* CuLiO2 [P2_1/c]: DFT (r2SCAN) heat of formation -1.2 eV atom⁻¹
* VFe2Ge [Fm-3m]: DFT (r2SCAN) heat of formation -0.1 eV atom⁻¹
* Ni2Li11N5 [P1]: DFT (r2SCAN) heat of formation -0.4 eV atom⁻¹
* CaSrSi2N4 [P222_1]: DFT (r2SCAN) heat of formation -1.4 eV atom⁻¹
* NaCl-type mercury telluride: DFT (r2SCAN) heat of formation 0.0 eV atom⁻¹; vs measured: HgTe (F-43m): formation enthalpy -7.6 kcal/mol (298 K)
* InZn2NaSe4 [I-4]: DFT (r2SCAN) heat of formation -0.9 eV atom⁻¹
* Eu2SiS4 [P21/m]: DFT (r2SCAN) heat of formation -1.8 eV atom⁻¹
* Al2La3Ge2 [Immm]: DFT (r2SCAN) heat of formation -0.8 eV atom⁻¹